{"compound": "HfZrVRe3", "space_group": "P63mc, no. 186", "system": "+1.5% biaxial strain in the (0001) plane", "method": "PBE", "out-of-plane strain normal to (0001) [%]": -1.520}
{"compound": "wurtzite CdS", "space_group": "P63mc", "system": "-0.75% biaxial strain in the (0001) plane", "method": "PBE", "out-of-plane strain normal to (0001) [%]": 0.654}
{"compound": "Mo2Si5C7", "space_group": "R3m, no. 160", "system": "+1% biaxial strain in the (0001) plane", "method": "PBEsol", "out-of-plane strain normal to (0001) [%]": -0.500}
{"compound": "PbSb2Te4", "space_group": "R-3m, no. 166", "system": "+3% biaxial strain in the (0001) plane", "method": "r2SCAN+rVV10", "out-of-plane strain normal to (0001) [%]": -3.493}
{"compound": "NaAuC2N2", "space_group": "R-3, no. 148", "system": "-1% biaxial strain in the (0001) plane", "method": "r²SCAN", "out-of-plane strain normal to (0001) [%]": 0.462}
{"compound": "Nb7Co6", "space_group": "R-3m", "system": "+1.5% biaxial strain in the (0001) plane", "method": "PBE", "out-of-plane strain normal to (0001) [%]": -1.133}
{"compound": "CuInI4", "space_group": "R-3m, no. 166", "system": "+3% biaxial strain in the (0001) plane", "method": "PBE+D3(BJ)", "out-of-plane strain normal to (0001) [%]": -2.889}
{"compound": "wurtzite InAs", "system": "-3% biaxial strain in the (0001) plane", "method": "PBE", "out-of-plane strain normal to (0001) [%]": 1.633}
{"compound": "IrCo7", "space_group": "P-6m2, no. 187", "system": "+1.5% biaxial strain in the (0001) plane", "method": "PBEsol", "out-of-plane strain normal to (0001) [%]": -0.882}
{"compound": "SbVSe4", "space_group": "P-6m2", "system": "+1% biaxial strain in the (0001) plane", "method": "PBE+D3(BJ)", "out-of-plane strain normal to (0001) [%]": -0.777}
{"compound": "PdMnSbBi", "space_group": "P3m1, no. 156", "system": "-0.75% biaxial strain in the (0001) plane", "method": "PBEsol", "out-of-plane strain normal to (0001) [%]": 0.838}
{"compound": "3R-LaCuO2", "system": "+1.5% biaxial strain in the (0001) plane", "method": "PBE", "out-of-plane strain normal to (0001) [%]": -1.092}
{"compound": "MoTeSe", "space_group": "R3m, no. 160", "system": "+3% biaxial strain in the (0001) plane", "method": "PBE+D3(BJ)", "out-of-plane strain normal to (0001) [%]": -1.950}
{"compound": "KO3Br", "space_group": "R3m, no. 160", "system": "-2% biaxial strain in the (0001) plane", "method": "PBE", "out-of-plane strain normal to (0001) [%]": 2.224}
{"compound": "AuCuSn2", "space_group": "P-6m2, no. 187", "system": "+0.8% biaxial strain in the (0001) plane", "method": "PBE", "out-of-plane strain normal to (0001) [%]": -0.572}
{"compound": "CdGa2SnO6", "space_group": "P-3m1, no. 164", "system": "+1% biaxial strain in the (0001) plane", "method": "PBE+D3(BJ)", "out-of-plane strain normal to (0001) [%]": -2.445}